MgAg2SiS4 (I-42m), neutral Mg-on-Si antisite, 32-atom cell; r2SCAN+D4 (remark: doubtful: the moment doesn't fit the electron count, so bands are partly filled on this k-mesh); net spin moment of the cell 1.559 μB; largest spin moment on one atom 0.100 μB